Computed values

compound  space group  theory  remark  result  observed
monoclinic Ni₂FeSe₄  C2/m, #12  r2SCAN  -  u_rms(Se) along a at 298 K 0.100 Å; r.m.s. amplitude of vibration of selenium parallel to the b axis at 298 K 0.086 Å; u_rms of Se along c at 298 K 0.087 Å  -
beta-CuI  P3̄m1, #164  r2SCAN+rVV10  -  single-axis rms displacement u_rms (Cu, 298 K) 0.167 Å; single-axis rms displacement u_rms (I, 298 K) 0.135 Å  -
monoclinic Ba₂CaUO₆  P2₁/c, #14  r2SCAN  -  u_rms(U) along a at 298 K 0.060 Å; r.m.s. amplitude of vibration of uranium parallel to the b axis at 298 K 0.061 Å; u_rms of U along c at 298 K 0.062 Å; u_rms(O) along a at 298 K 0.109 Å; r.m.s. amplitude of vibration of oxygen parallel to the b axis at 298 K 0.120 Å; u_rms of O along c at 298 K 0.112 Å  -
InSe  I4/mmm  r2SCAN  has imaginary modes; without LO-TO splitting  ω_max(Γ) 216 1/cm  InSe (γ (3R), R3m): highest zone-centre phonon 225 cm⁻¹ (single crystal, A1 nonpolar mode, Raman scattering)